DFT results

[r2SCAN+rVV10] tin vanadium bromide SnV2Br6 [#163]: bulk modulus B = 20 GPa
[r2SCAN] intermetallic Tm3Pd3Ga8 [#71], (130) surface: specific surface energy = 1.37 J m-2